Calculated properties

Q: What does r2SCAN give for substitutional Si in hexagonal-diamond Ge (on 1 of 36 sublattice sites) (remark: doubtful: it includes the strain energy of another functional's geometry)?
A: The energy of substitution is 0.1 eV.